## Ti2CrCoRh2Al2 [P-4m2]
r2SCAN with spin–orbit coupling results
orbital moments (spins along c, Cr): 0.005 μB
orbital moments (spins along a, Cr): 0.003 μB

## cerium copper silicide (CeCu2Si2) [I4/mmm, no. 139]
vdW-DF-cx results
net magnetic moment: 0.00 μB per atom

## CuIn2AsS2 [I-4m2, no. 119]
DFT (r2SCAN) results
rms displacement along one axis at 0 K (Cu): 0.057 Å
rms displacement along one axis at 0 K (In): 0.042 Å
rms displacement along one axis at 0 K (As): 0.044 Å
rms displacement along one axis at 0 K (S): 0.052 Å

## strontium manganese chromium fluoride (SrMn2CrF8) [Cmmm, no. 65]
r2SCAN with spin–orbit coupling results
orbital moments (spins along b, Mn): 0.002 μB
orbital moments (spins along c, Mn): 0.002 μB
orbital moments (spins along c, Cr): -0.011 μB

## Nb-Ni-In compound NbNi9In2 [P4/mmm, no. 123]
r2SCAN with spin–orbit coupling results
magnetic anisotropy constant: 0.0047 MJ/m³
magnetic anisotropy energy: 0.0011 meV per magnetic atom

## EuTl3 [P63/mmc]
r2SCAN+U results
Curie Weiss temperature: -66 K

## Rb5LiO2Te [P4/mmm, no. 123], point defect Te(O)
r2SCAN+rVV10 with HSE06 band edges results
transition level above valence band (+1/0): 0.51 eV

## Ti(10-10) contact to 1L Bi2Se3
r2SCAN+rVV10 with HSE06 band edges results
remark: the sheet didn't stay whole; this method failed a lab check: a barrier's change between two contacts, against spectra
electron barrier: -0.444 eV

## AuTeBr [P2_1/c, no. 14]
r2SCAN+rVV10 results
field gradient Vzz (Au): 18.2 ×10²¹ V/m²
field gradient's asymmetry (Au): 0.29
quadrupole coupling size (Au): 241 MHz
highest NQR line (Au): 122 MHz

## mercury beryllium bromide (HgBe2Br6) [C2/c, no. 15]
r2SCAN+rVV10 results
field gradient Vzz (Hg): -15.0 ×10²¹ V/m²
field gradient's asymmetry (Hg): 0.57
quadrupole coupling size (Hg): 140 MHz
highest NQR line (Hg): 73.6 MHz

## Rb2Au3Tl [Pmma]
HSE06 with spin–orbit coupling results
undoped Seebeck coefficient (600 K): -8 μV/K

## Ba2V4Te3O18 [C2/c, no. 15], on the r2SCAN structure
evGW0 results
calculated least direct gap: 5.19 eV

## zinc sulfide [P3m1, no. 156], hole carriers
HSE06 with spin–orbit coupling results
Seebeck coefficient at 600 K (doping 1e+18 per cm³): 656 μV/K
Seebeck coefficient at 600 K (doping 1e+19 per cm³): 458 μV/K
Seebeck coefficient at 600 K (doping 1e+20 per cm³): 267 μV/K

## Mn2CoPt9 [P4/mmm]
DFT (r2SCAN) results
electrons per atom (filled shells, Mn 3d): 5.5
band centre from the Fermi level (filled shells, Mn 3d): -2.90 eV
electrons per atom (filled shells, Co 3d): 7.5
band centre from the Fermi level (filled shells, Co 3d): -3.02 eV
electrons per atom (filled shells, Pt 5d): 9.0
band centre from the Fermi level (filled shells, Pt 5d): -3.53 eV

## cesium dysprosium plutonium sulfide (Cs2DyPu2S6) [C2/m, no. 12]
hybrid DFT (HSE06) results
remark: 4f levels left out
calculated least direct gap: 0.48 eV

## Hf3O3N2 [Cm], O on N's site, site 2a at 0.82 0 0.06, in the growth that favours it most
r2SCAN with HSE06 band edges results
formation energy with Fermi level at valence band top (charge +1): -2.87 eV
formation energy with Fermi level at valence band top (charge -1): 5.84 eV